According to r²SCAN+rVV10, Tl₂RaS₂ in R3̄m has a S NQCC (absolute value) of 2.68 MHz and a highest ν_NQR(S) of 1.34 MHz.